Simulation summary

Compound	Symmetry	Method	Result
Cs₂Pd(CO₃)₂	C2/m	r2SCAN	b-axis hole effective mass 1.5 m_e
NaCuCl₄	P2₁/c	r2SCAN+rVV10	valence-band hole effective mass at an angle of 4° to a 2.4 m_e; m* of holes at 4° from the normal to (001) 4.4 m_e; b-axis hole effective mass 5.1 m_e
CaSeO₄	I4₁/a	r2SCAN	hole eff. mass (ab plane) 7.4 m_e; m*_h,∥c 8.2 m_e
RhSeBr	P21/m	r2SCAN+rVV10	m* of holes at 17° from the normal to (001) 0.74 m_e; b-axis hole effective mass 2.1 m_e; valence-band hole effective mass at an angle of 17° to a 2.2 m_e
Pb₅Bi₁₇O₂₃(PO₄)₅	Cm	r2SCAN	m_h at 8° to [001] 5.0 m_e; effective mass of holes at 8° to the bc-plane normal 6.3 m_e; b-axis hole effective mass 31 m_e
C₁₁H₁₅N₅OS₂	P-1	r2SCAN+rVV10	valence-band hole effective mass at an angle of 17° to a 31 m_e
KSrTiBr₆	Cc	r2SCAN+U+rVV10	b-axis hole effective mass 8.7 m_e; m* of holes at 9° from the normal to (001) 10 m_e; valence-band hole effective mass at an angle of 9° to a 27 m_e
Cs2W3O9(TeO3)	P63	r2SCAN	hole eff. mass (ab plane) 16 m_e; m*_h,∥c 4.3 m_e
RhF4	Fdd2	r2SCAN	m_h* along a 5.9 m_e; b-axis hole effective mass 7.9 m_e; m*_h,∥c 18 m_e
CrPSeS₃	C2/m	r2SCAN+rVV10	m*_h (∥ [101]) 2.2 m_e; b-axis hole effective mass 2.6 m_e; m_h at 28° to [001] 34 m_e
PbSO₃	Pnma	r2SCAN	m*_h,∥c 4.0 m_e; m_h* along a 4.5 m_e; b-axis hole effective mass 6.2 m_e
Ba₂PuHfN₄	P4mm	r2SCAN	hole eff. mass (ab plane) 3.3 m_e